Calculated properties

r2SCAN+rVV10 predicts that an antiparallel bilayer of boron phosphide on WS2 with its upper layer shifted 5/6 of the cell's long diagonal from AbA Ac stacking (sites lettered from the bottom, anions in capitals, strained to a common lattice, AbA Ba is at 1/3) (remark: not checked against measurements) has an energy relative to AbA Ba stacking of 5.83 meV per unit cell, a vertical distance between the nearest atomic planes of adjacent layers of 3.607 Å and an electrostatic potential jump from the vacuum below to the vacuum above of 111.2 mV.